Simulation summary

At the HSE12 level, a (100)-oriented Pt6Ni5Al surface (No. 12) (d_slab = 12.9 Å) shows a net moment of 0.65 μB/atom.
According to PBEsol, a (010)-oriented Co2PtNi4 surface (No. 44) (d_slab = 7.0 Å) has a net moment of 0.99 μB/atom.